At the r2SCAN level, rhombohedral sodium metaphosphate in #167 (ε_biax = +3% in the (0001) plane, all other strains zero) shows an avg. NN distance rNN of 1.672 angstrom, a shortest P nearest-neighbour distance of 1.481 angstrom and a maximum first-shell bond length around phosphorus of 1.481 angstrom.

At the PBE level, a 2D sheet of SiSSe shows an avg. NN distance rNN of 2.388 angstrom, a thickness between the outermost atoms of 2.759 angstrom, a length of lattice vector a of 3.405 angstrom and an avg. NN distance at the Si site (6 neighbors) of 2.403 angstrom.

According to r2SCAN+D3(BJ), W3NbS4Te4 in P3m1 (+2.4% biaxial strain in the (0001) plane, other dimensions held) has an avg. NN distance rNN of 2.554 angstrom, a shortest W nearest-neighbour distance of 2.456 angstrom and a maximum first-shell bond length around tungsten of 2.730 angstrom.

At the PBE level, TiVO4 in I-4m2 (+6.75% shear strain between [110] and [001]) shows an avg. NN distance rNN of 1.901 angstrom, a shortest Ti nearest-neighbour distance of 1.924 angstrom and a maximum first-shell bond length around titanium of 2.024 angstrom.

According to PBE, MgCd2Zn3O6 in C222 (+3% shear strain between [100] and [010]) has an avg. NN distance rNN of 2.039 angstrom, a shortest Mg nearest-neighbour distance of 1.993 angstrom and a maximum first-shell bond length around magnesium of 1.997 angstrom.

According to PBEsol, orthorhombic sodium germanate in #36 (using the Na₂SiO₃ cell parameters) has an avg. NN distance rNN of 1.892 angstrom and an avg. NN distance at the Ge site (4 neighbors) of 1.763 angstrom.

According to r2SCAN, β-Ag2Te in P21/c (+1.6% biaxial strain in the (010) plane, other dimensions held) has an avg. NN distance rNN of 2.899 angstrom, a shortest Te nearest-neighbour distance of 2.892 angstrom and a maximum first-shell bond length around tellurium of 3.228 angstrom.

According to rev-vdW-DF2, hexagonal NbWS₄ (niobium tungsten sulfide) in #187 (ε_biax = +1.6% in the (0001) plane, all other strains zero) has an avg. NN distance rNN of 2.458 angstrom, a shortest W nearest-neighbour distance of 2.444 angstrom and a maximum first-shell bond length around tungsten of 2.444 angstrom.

At the PBEsol level, D0a NbNi₃ (ε_biax = +1.5% in the (001) plane, all other strains zero) shows an avg. NN distance rNN of 2.516 angstrom, a shortest Ni nearest-neighbour distance of 2.503 angstrom and a maximum first-shell bond length around nickel of 2.670 angstrom.

At the PBE+D3(BJ) level, trigonal In₃GaSe₂S₂ in #156 (ε_biax = +3% in the (0001) plane, all other strains zero) shows an avg. NN distance rNN of 2.585 angstrom, a shortest Se nearest-neighbour distance of 2.555 angstrom and a maximum first-shell bond length around selenium of 2.658 angstrom.

At the PBEsol level, InSbSeTe2 in Cm (on the lattice of BiSbSeTe2) shows an avg. NN distance rNN of 2.875 angstrom and an avg. NN distance at the In site (6 neighbors) of 2.964 angstrom.

According to PBEsol, tetragonal BaMnSb₂ (barium manganese antimonide) in #139 ([001] axis strained by +1.5%, remaining dimensions unchanged) has an avg. NN distance rNN of 3.007 angstrom, a shortest Sb nearest-neighbour distance of 2.691 angstrom and a maximum first-shell bond length around antimony of 3.103 angstrom.